Computed values

[WC+SOC] fcc ruthenium: D(E) averaged from about 0.2 eV below to about 0.2 eV above E_F = 1.046 states/eV per atom, mean magnitude of the group velocity on the Fermi surface = 6.883 10⁵ m/s
[DFT-PBE] NiAs-type chromium monotelluride (10-10), 10.7 Å film: D(E) averaged from about 0.2 eV below to about 0.2 eV above E_F = 0.442 states/eV per atom, spin polarization near the Fermi level = 66.00 %, maximum local spin moment = 3.731 Bohr magnetons
[DFT (LDA)] HfSTe in P3m1, sheet, 4 layers: D(E) averaged from about 0.2 eV below to about 0.2 eV above E_F = 0.229 states/eV per atom
[DFT-PBE] C11b tungsten disilicide (001), 3.9 Å film: D(E) averaged from about 0.2 eV below to about 0.2 eV above E_F = 1.132 states/eV per atom